DFT results

With r²SCAN ΔSCF on r²SCAN+rVV10 geometries, we obtain for a surface Ti atom (bonded to H and 8 Si; level with the adsorbate-free surface's top heavy atom) beside intact adsorbed AlEt3 on bare C54-TiSi2(001) (coverage 0.64 per nm²) (remark: its lab check passed, but had no case like this; the thin slab distorts; the surface is metastable, as it has a lower form) a titanium 2p3/2 core-electron binding energy shift (ΔCEBE) from the same level in the substrate of 0.49 eV, a Ti 2p3/2 BE shift from the substrate line (initial-state part only) of 0.87 eV and a ΔBE_final(Ti 2p3/2) vs. substrate peak of -0.38 eV.
Calculations on a surface Ti atom (bonded to 3 O, and to F of the adsorbate; 0.6 Å above the adsorbate-free surface's top heavy atom) beside adsorbed atomic F on O-terminated TiN(111) (1 ML of O on the sites of the next N layer, with H on one third of the O atoms) (at a coverage of 1.08/nm²) with PBEsol ΔSCF on r²SCAN+rVV10 geometries (remark: its lab check passed, but had no case like this; an idealized termination; a bond of the surface opens) yield a titanium 2p3/2 core-electron binding energy shift (ΔCEBE) from the same level in the substrate of 1.16 eV.